Compound, Space group, System, expt., Theory, Calculated smallest direct gap [eV]
SSe₃Sn₅Te, "R3m, no. 160", -, -, N12, 0.289
Rh2O3(II)-type gallium(III) oxide, -, "+2% strain along the [001] axis, no transverse cell relaxation", "unstrained Ga2O3 (β, monoclinic, C2/m): smallest direct gap 4.76 eV", DFT-PBEsol, 2.374